DFT results

Cd3Gd2Ba4S10 in Cmc2_1, orthorhombic was studied in r2SCAN+rVV10, where its root-mean-square displacement of Ba along one axis at 0 K equals 0.040 Å, its root-mean-square displacement of Gd along one axis at 0 K equals 0.036 Å, its root-mean-square displacement of Cd along one axis at 0 K equals 0.046 Å and its root-mean-square displacement of S along one axis at 0 K equals 0.054 Å.
triclinic WCuO4 was studied in r²SCAN, where its root-mean-square displacement of Cu along one axis at 0 K equals 0.042 Å, its root-mean-square displacement of W along one axis at 0 K equals 0.028 Å and its root-mean-square displacement of O along one axis at 0 K equals 0.054 Å.
TaHfCrO6 in P4_2nm, tetragonal was studied in r2SCAN+U, where its root-mean-square displacement of Cr along one axis at 0 K equals 0.035 Å, its root-mean-square displacement of Hf along one axis at 0 K equals 0.029 Å, its root-mean-square displacement of Ta along one axis at 0 K equals 0.027 Å and its root-mean-square displacement of O along one axis at 0 K equals 0.053 Å.
Within r2SCAN+rVV10, BiZnBa2P in P2_1/m, monoclinic is found to have a root-mean-square displacement of Ba along one axis at 0 K of 0.043 Å, a root-mean-square displacement of Zn along one axis at 0 K of 0.050 Å, a root-mean-square displacement of Bi along one axis at 0 K of 0.038 Å and a root-mean-square displacement of P along one axis at 0 K of 0.055 Å.
Within r²SCAN, MnCo4S8 in C2/m, monoclinic is found to have a root-mean-square displacement of Co along one axis at 0 K of 0.040 Å, a root-mean-square displacement of Mn along one axis at 0 K of 0.044 Å and a root-mean-square displacement of S along one axis at 0 K of 0.048 Å.
Within r²SCAN, TiCrNiS4 in Imma, orthorhombic is found to have a root-mean-square displacement of Ni along one axis at 0 K of 0.044 Å, a root-mean-square displacement of Cr along one axis at 0 K of 0.043 Å, a root-mean-square displacement of Ti along one axis at 0 K of 0.050 Å and a root-mean-square displacement of S along one axis at 0 K of 0.048 Å.
VTl3Se4 in I-43m, cubic was studied in r2SCAN+rVV10, where its root-mean-square displacement of Tl along one axis at 0 K equals 0.053 Å, its root-mean-square displacement of V along one axis at 0 K equals 0.043 Å and its root-mean-square displacement of Se along one axis at 0 K equals 0.051 Å.
Within r²SCAN, AgCrZrS4 in Imma is found to have a root-mean-square displacement of Ag along one axis at 0 K of 0.047 Å, a root-mean-square displacement of Cr along one axis at 0 K of 0.044 Å, a root-mean-square displacement of Zr along one axis at 0 K of 0.046 Å and a root-mean-square displacement of S along one axis at 0 K of 0.051 Å.
Within r²SCAN, TaGaCa2O6 in P2_1/c, monoclinic is found to have a root-mean-square displacement of Ca along one axis at 0 K of 0.048 Å, a root-mean-square displacement of Ga along one axis at 0 K of 0.035 Å, a root-mean-square displacement of Ta along one axis at 0 K of 0.026 Å and a root-mean-square displacement of O along one axis at 0 K of 0.055 Å.
Sn2TeAt2 in R-3m was studied in r2SCAN+rVV10, where its root-mean-square displacement of Sn along one axis at 0 K equals 0.048 Å, its root-mean-square displacement of Te along one axis at 0 K equals 0.041 Å and its root-mean-square displacement of At along one axis at 0 K equals 0.041 Å.
Hg3AsS4Br in P6_3mc, hexagonal was studied in r²SCAN, where its root-mean-square displacement of Hg along one axis at 0 K equals 0.047 Å, its root-mean-square displacement of As along one axis at 0 K equals 0.047 Å, its root-mean-square displacement of S along one axis at 0 K equals 0.055 Å and its root-mean-square displacement of Br along one axis at 0 K equals 0.056 Å.
double perovskite IrSm2NaO6 was studied in r²SCAN, where its root-mean-square displacement of Na along one axis at 0 K equals 0.055 Å, its root-mean-square displacement of Sm along one axis at 0 K equals 0.033 Å, its root-mean-square displacement of Ir along one axis at 0 K equals 0.026 Å and its root-mean-square displacement of O along one axis at 0 K equals 0.057 Å.